## zinc-blende gallium antimonide (No. 216), W dopant on a Ga site, q = +1, S = 2/2, without phonon–carrier scattering, n_def = 1×10²⁰ cm⁻³
r2SCAN + T-matrix and Boltzmann transport results
remark: this method missed its lab check on dopants that give free carriers; the defect's scattering is probably a little low; leaves out scattering by the defect's spin or reorientation
300 K lattice thermal conductivity with phonon MFPs boundary-limited to 20 nm: 3.63 W m⁻¹ K⁻¹
300 K lattice thermal conductivity with phonon MFPs boundary-limited to 100 nm: 7.24 W m⁻¹ K⁻¹
300 K lattice thermal conductivity with phonon MFPs boundary-limited to 1000 nm: 13.1 W m⁻¹ K⁻¹

## GaAs (F-43m) with Cl on 3.12% of the As sites (6.9×10²⁰ cm⁻³), periodic array of neutral dopants, at the undoped r2SCAN lattice, site symmetry mm2, no spin-orbit coupling
DFT-r2SCAN results
remark: not checked against measurements
conduction electron group velocity as a fraction of the undoped band's at the filling level for one electron per dopant atom, corrected for folding by the dopant superlattice: 0.81
spectral weight of the unfolded conduction band at the hypothetical E_F for n = N_dopant: 64 %
contribution of chlorine orbitals to the conduction band at the hypothetical Fermi surface for one electron per dopant: 1.7 %
fraction of the conduction band on the replaced host atom prior to doping, at the filling level for one electron per dopant: 1.3 %

## amorphous Ga-Zn-O with Ga:Zn = 1:2, hydroxyl's H at interstitial H (charge -1; with two electrons trapped on metals)
LAK on r2SCAN geometries results
remark: such values missed their lab check, which had only other elements; a learned potential made the glass; some sites may ionize in a larger cell; some sites aren't minima in HSE06; most sites include a lasting rearrangement of the glass; most sites are probably less stable than at charge +1
avg. absolute ²H QCC (C_Q, 32 sites): 0.238 MHz
lower end of the range of ²H C_Q magnitudes at 32 sites: 0.112 MHz
largest absolute ²H quadrupole coupling constant C_Q among 32 sites: 0.303 MHz
SD (1σ) of abs(C_Q) for ²H over 32 sites: 0.059 MHz
²H NQCC magnitude abs(C_Q), averaged over the 3 sites where its O is bonded to 2 Ga: 0.214 MHz
average absolute value of C_Q(²H) across the 5 O–H sites whose O has 1 Ga and 1 Zn bonded neighbors: 0.255 MHz

## Cd-doped CaTiO3 perovskite (1 Cd replacing Ca per 8 f.u.), σ = 0, SG Pm, a_pc ≤ b_pc ≤ c_pc, single-domain, T = 0 K, constant strain
r2SCAN+rVV10 with PBEsol's Born charges and ε∞ results
remark: this method missed its lab check; the perovskite cell's tilts and polarity may come from its cation order; the cell is polar, so this may be a frozen ferroelectric's response; r2SCAN+rVV10 overestimates undoped CaTiO3's permittivity
smallest principal static dielectric constant ε_s,min: 132
intermediate principal value of the static permittivity tensor: 211
largest principal component of the total (electronic + ionic) static dielectric tensor: 214

## wurtzite gallium(III) nitride (No. 186), Fe-Li pair (Fe_Ga–Li_i), charge state 0, Cs symmetry
PBEsol at r2SCAN's lattice results
mean separation of the defect's lithium atom from 2 neighbouring nitrogen atoms: 1.877 Å

## free-standing Hf0.5Zr0.5O2 slab (parent phase: monoclinic P21/c, orientation: (-111), cation layers: 6), 2 H2O adsorbed on each side of the slab per 44 Å² cell, alternating Hf and Zr cation planes
r2SCAN+rVV10 results
remark: not checked against measurements; sensitive to the arrangement of H
absolute value of the vacuum-level discontinuity across the film: 0.04 eV
ionization potential change ΔI compared with the bare slab (bulk valence band top to vacuum level, both faces averaged): -0.64 eV

## titanium silicocarbide (No. 194), vacancy-assisted Os migration, occupying the Si lattice site, associated with a missing Si atom
DFT-r2SCAN results
remark: this method missed its lab check; diffusion in real samples may be far faster
activation energy of diffusion with equilibrium vacancies, referenced to bulk Si: 2.85 eV

## LaLuO3 perovskite, (111) epilayer, in-plane strain +2%, space group P21/c, pseudocubic a ≤ b ≤ c, monodomain, strain clamped, T = 0 K
DFT (LDA) results
remark: not checked against measurements
smallest principal static dielectric constant ε_s,min: 25.8
intermediate principal value of the static permittivity tensor: 29.3
largest principal component of the total (electronic + ionic) static dielectric tensor: 35.1

## otherwise clean Si(001)-2×1 with an in-plane strain of +3.0%, reaction SiH2Cl* → SiHCl* + H* (decomposition of an adsorbed fragment; the group's H moves to a surface Si atom that is three or more bonds from its site, and its Si atom bonds to a surface Si atom that is two bonds from its site) at the two atoms of one dimer (Si-SiH2Cl and Si-Cl), 2.51 nm² supercell
transition-state theory on rev-vdW-DF2//r2SCAN+rVV10 results
remark: r2SCAN+rVV10 missed its lab check on barriers; a bare dimer is flat rather than buckled in some state; a lower path may exist; on this stretched face a flat dimer may be lower; the reference surface relaxed to a lower form
base-10 logarithm of the barrier-crossing rate constant in s⁻¹ at 400 °C: 3.3
base-10 logarithm of the barrier-crossing rate constant in s⁻¹ at 600 °C: 5.6
base-10 logarithm of the barrier-crossing rate constant in s⁻¹ at 800 °C: 7.0
base-10 logarithm of the barrier-crossing rate constant in s⁻¹ at 1000 °C: 8.0

## reaction HCl* → Cl* + H* on Si-terminated PtSi(011) (axes b < a < c) precovered with 6.3 Cl per nm², supercell area of 1.58 nm²
harmonic transition-state theory on r2SCAN+rVV10//rev-vdW-DF2 results
remark: the same calculation in rev-vdW-DF2 missed its lab check on clean surfaces' barriers; the layer rearranges into a higher form than its reference, and a lower one may exist; the surface itself rearranges
lg(k_rev/s⁻¹) at 300 °C, site-normalised, unit coverages: 6.6

## MgO (Fm-3m), interstitial Fe, in the lowest form on its migration path
DFT-r2SCAN results
remark: a rival form or path lies close; not checked against measurements
trace of the relaxation volume tensor for q = +2, E_F at the VBM: 25.4 Å^3
relaxation volume at charge +2, Fermi level at the bottom of the conduction band: 45.0 Å^3

## ZnSnO3 glass, one Ne atom, at one cell's bottleneck, in a ring of 2 Sn, 4 Zn and 6 O atoms, centred 1.44 Å from the nearest atom of the undisturbed glass, closest contact Ne to O 2.18 Å, at the transition state
r2SCAN+rVV10 results
remark: a learned potential made the glass; bonds of the glass change
Bader topological charge of Ne: -0.06 e
max. glass-atom displacement: 1.34 Å
E_strain (glass): 1.56 eV

## In-Ga-Zn oxide (amorphous, 1:3:2 metal atomic ratio), O atom (of a hydroxyl; neighbours Zn at 2.07 Å (which has 4 O), In at 2.12 Å (5 O); H at 0.974 Å; 0.97 Å from the defect) at interstitial H (charge +1; as a hydroxyl; nearest metals Zn at 2.4 Å, Zn at 2.5 Å, In at 2.6 Å, Ga at 2.6 Å and In at 2.7 Å)
r2SCAN with half a core hole results
remark: such values missed their lab check; a learned potential made the glass
oxygen K-edge absorption threshold shift ΔE relative to the same atom in the absence of the defect: 1.46 eV
defect-induced shift of the same atom's O K-edge absorption centroid: 0.70 eV

## calcium-doped HfO2 in the polar Pca2_1 phase, Ca on 6.25% of cation sites with compensating V_O on 3.12% of O sites, (111) film, in-plane biaxial strain +2%, a single quasi-random Hf30Ca2O62 configuration, best (lowest) unconstrained path found for reversing P in 32 f.u.
DFT (LDA) results
remark: not checked against measurements; the path passes a structure below both polar states
ferroelectric switching barrier: 24.4 meV per formula unit

## Ag adatom on freestanding pristine 1H-MoS2 monolayer, biaxially stretched by 2%
rev-vdW-DF2 on r2SCAN+rVV10 geometries results
remark: not checked against measurements
energy barrier for passing through the monolayer from its lowest-energy site: 4.82 eV

## amorphous Ga-Zn-O with Ga:Zn = 5:1, Ga atom (with a share of the trapped electrons; neighbours O at 1.86, 1.89 and 1.91 Å; nearest metal Ga at 2.40 Å; 1.43 Å from the defect) at an O vacancy with one H 2.2 Å away (charge -1; as H on metal; the missing O was bonded to 2 Ga and 1 Zn; the metals nearest to the vacant site are Ga at 1.4 Å, Ga at 1.6 Å, Zn at 2.4 Å, Ga at 2.7 Å and Zn at 3.1 Å)
DFT-r2SCAN results
remark: a learned potential made the glass; metals trap two of the electrons
increase in s-electron count within the atomic sphere relative to the same atom without the defect: 0.08

## otherwise bare Si(001)-2×1 with a single-atomic-layer Ge termination, reaction B(C2H5)2* → BC2H5* + H* + C2H4(g) (β-hydride elimination; the group's β H atom goes to a surface Ge atom that is three or more bonds from its site) at the two atoms of one dimer (Ge-B(C2H5)2 and Ge-H), 2.36 nm² supercell
HSE06-D3(BJ)//r2SCAN+rVV10 results
remark: not checked against measurements; a spin crossing wasn't calculated; the saddle covers only part of the step
ΔE‡: 1.77 eV
reverse activation barrier measured from the adsorbed final state: 0.24 eV
maximum uphill energy along the full pathway through desorption, from any state to any later one: 2.64 eV

## an extra F atom in amorphous Ti42C17N41, mean over cells, without zero-point energy
DFT-r2SCAN results
remark: not checked against measurements; a site's energy may be too low, if the glass itself settled; a cell of the glass isn't fully settled; the settled glass's own saddles weren't calculated, which makes the barrier unsure; a most stable site has a host atom moved to another place, and a lower one may have been missed; the glass itself settled at a site, which makes this unsure; for H in metallic glasses such barriers are mostly above the measured ones; a learned potential made the glass
diffusion activation energy E_D: 2.65 eV

## ordered Mg0.5Zn0.5Se (No. 115), vanadium dopant on a Mg site, chemically ordered alloy
DFT-HSE06 results
remark: this method missed its lab check on levels
zero-phonon line for hole capture in charge state 0: 1.60 eV
relaxation energy for hole capture in charge state 0: 0.45 eV
mean energy of the phonons coupled to hole capture by a centre of charge 0: 24 meV
Huang–Rhys factor (lower bound) for hole capture in the 0 charge state: 18.5
classical barrier for nonradiative hole capture in charge state 0: 0.73 eV
free-to-bound emission peak (radiative hole capture, initial q = 0): 1.15 eV

## strontium-doped Hf0.5Zr0.5O2 in the polar Pca2_1 phase, Sr on 6.25% of cation sites with compensating V_O on 3.12% of O sites, Hf15Zr15Sr2O62 SQS (one configuration), (001) film strained biaxially by -2%, collective polarization reversal, o-t-o path
HSE06 on r2SCAN+rVV10 geometries results
remark: not checked against measurements; the tetragonal structure is distorted; the reversed state isn't stable
energy barrier to the tetragonal phase: 32.1 meV per formula unit

## aqueous-phase Ge-O bond scission by HF in the SiGe oxide model cluster Ge(OH)F2-OSiH3, explicit solvation by 3 further H2O, 1 mol dm⁻³ etchant, by an associative mechanism
ωB97M-V/C-PCM//B3LYP-D4 results
remark: this method missed its lab check; the change with temperature is unreliable; another path, with a much lower barrier, may be taken instead
lg(k/s⁻¹) per bond from Eyring theory at 80 °C and c(etchant) = 1 mol/L: 7.2

## one Ge adatom on a θ-TaN(0001) slab whose next N layer is wholly NH
r2SCAN+rVV10 results
remark: not checked against measurements; the program warned about an electronic state; the slab's magnetism may be an artefact; an idealized termination
atomic adsorption energy with respect to the isolated atom (negative means binding): -3.468 eV

## In-Ga-Zn oxide (amorphous, 10:1:1 metal atomic ratio), O atom (of a hydroxyl; neighbours In at 2.10 Å (which has 6 O), In at 2.26 Å (6 O), In at 2.32 Å (5 O); H at 0.975 Å; 0.98 Å from the defect) at two interstitial H from a split H2 (charge 0; as one H on metal and a hydroxyl; the metals nearest to either H are In at 1.9 Å, In at 2.0 Å, In at 2.5 Å, In at 2.6 Å and In at 2.7 Å)
LAK ΔSCF on r2SCAN geometries results
remark: a learned potential made the glass
O 1s core-level shift (CLS) from the mean O binding energy in the pristine film: 1.86 eV

## hydrogen-terminated germanium (111) surface with a single hydrogen atom on every outermost germanium atom, ordered monolayer of the alkene C12H7F17 (Ge-H* + R-CH=CH2 → Ge-CH2CH2R*, R = 1H,1H,2H,2H-perfluorodecyl), 3.61 × 10¹⁴ molecules/cm², 2 per cell
rev-vdW-DF2 results
remark: this kind of calculation missed its lab check
monolayer height, measured from the uncoated surface's highest atom to the molecules' highest atom with H omitted: 14.8 Å